Within r²SCAN, CsFO7P2Si [P2_1] is found to have a density of states effective mass for electrons of 0.53 mₑ, a N_c at 300 K of 9.6e+18 cm⁻³, a CB1–CB2 separation of 1.23 eV, a hole effective mass m_h* of 7.5 mₑ, a hole density-of-states effective mass of 9.0 mₑ and an effective density of states in the valence band at 300 K of 6.7e+20 cm⁻³.
Within r²SCAN+rVV10, (I2)(AsF6) [C2/m] is found to have a density of states effective mass for electrons of 18 mₑ, a N_c at 300 K of 1.9e+21 cm⁻³, a CB1–CB2 separation of 1.22 eV, a hole effective mass m_h* of 1.9 mₑ, a hole density-of-states effective mass of 1.9 mₑ and an effective density of states in the valence band at 300 K of 6.7e+19 cm⁻³.
C7H5Cl2FN2O3 [P-1] was studied in r²SCAN+rVV10, where its density of states effective mass for electrons equals 2.5 mₑ, its N_c at 300 K equals 1e+20 cm⁻³, its CB1–CB2 separation equals 0.25 eV, its hole effective mass m_h* equals 9.3 mₑ, its hole density-of-states effective mass equals 11 mₑ and its effective density of states in the valence band at 300 K equals 9.3e+20 cm⁻³.
Within r²SCAN+rVV10, C20H18Cr [P2_1/c] is found to have a density of states effective mass for electrons of 12 mₑ, a N_c at 300 K of 1.1e+21 cm⁻³, an energy separation to the next conduction band of the same spin of 0.22 eV, a hole density-of-states effective mass of 14 mₑ, an effective density of states in the valence band at 300 K of 1.4e+21 cm⁻³ and a spacing between the uppermost valence band and the next one of like spin of 1.56 eV.
Within r²SCAN+rVV10, Cl6RbTa [R-3m] is found to have a density of states effective mass for electrons of 4.0 mₑ, a N_c at 300 K of 2e+20 cm⁻³, a CB1–CB2 separation of 0.11 eV, a hole effective mass m_h* of 1.6 mₑ, a hole density-of-states effective mass of 1.8 mₑ and an effective density of states in the valence band at 300 K of 6.1e+19 cm⁻³.
Ba4Bi2PdSb2 [C2/m] was studied in r²SCAN+rVV10, where its density of states effective mass for electrons equals 1.2 mₑ, its N_c at 300 K equals 3.2e+19 cm⁻³, its CB1–CB2 separation equals 0.29 eV, its hole effective mass m_h* equals 0.30 mₑ, its hole density-of-states effective mass equals 0.35 mₑ and its effective density of states in the valence band at 300 K equals 5.2e+18 cm⁻³.
Within r²SCAN+rVV10, ErNa2PrSe4 [P2/m] is found to have a density of states effective mass for electrons of 0.93 mₑ, a N_c at 300 K of 2.3e+19 cm⁻³, a CB1–CB2 separation of 0.06 eV, a hole effective mass m_h* of 0.93 mₑ, a hole density-of-states effective mass of 1.6 mₑ and an effective density of states in the valence band at 300 K of 5.1e+19 cm⁻³.
Within r²SCAN, Bi2O7Ti2 [C2/m] is found to have a density of states effective mass for electrons of 1.3 mₑ, a N_c at 300 K of 3.8e+19 cm⁻³, a CB1–CB2 separation of 0.29 eV, a hole effective mass m_h* of 1.8 mₑ, a hole density-of-states effective mass of 2.8 mₑ and an effective density of states in the valence band at 300 K of 1.2e+20 cm⁻³.
LiCrSnCl6 [P-31c] was studied in r²SCAN+U, where its density of states effective mass for electrons equals 4.3 mₑ, its N_c at 300 K equals 2.2e+20 cm⁻³, its energy separation to the next conduction band of the same spin equals 0.02 eV, its hole effective mass m_h* equals 0.63 mₑ, its hole density-of-states effective mass equals 0.59 mₑ and its effective density of states in the valence band at 300 K equals 1.1e+19 cm⁻³.
Within r²SCAN+rVV10, Bi3PaSe8Tl3 [R-3m] is found to have a density of states effective mass for electrons of 0.44 mₑ, a N_c at 300 K of 7.4e+18 cm⁻³, an energy separation to the next conduction band of the same spin of 0.09 eV, a hole effective mass m_h* of 19 mₑ, a hole density-of-states effective mass of 12 mₑ and an effective density of states in the valence band at 300 K of 1.1e+21 cm⁻³.
Within r²SCAN, Mo3Na2O16Te3 [C2] is found to have a density of states effective mass for electrons of 17 mₑ, a N_c at 300 K of 1.8e+21 cm⁻³, a CB1–CB2 separation of 0.00 eV, a hole effective mass m_h* of 1.7 mₑ, a hole density-of-states effective mass of 2.2 mₑ and an effective density of states in the valence band at 300 K of 8.1e+19 cm⁻³.
Within r²SCAN+rVV10, BrH4N [P-43m] is found to have a density of states effective mass for electrons of 0.33 mₑ, a N_c at 300 K of 4.8e+18 cm⁻³, a CB1–CB2 separation of 2.57 eV, a hole effective mass m_h* of 1.5 mₑ, a hole density-of-states effective mass of 5.9 mₑ and an effective density of states in the valence band at 300 K of 3.6e+20 cm⁻³.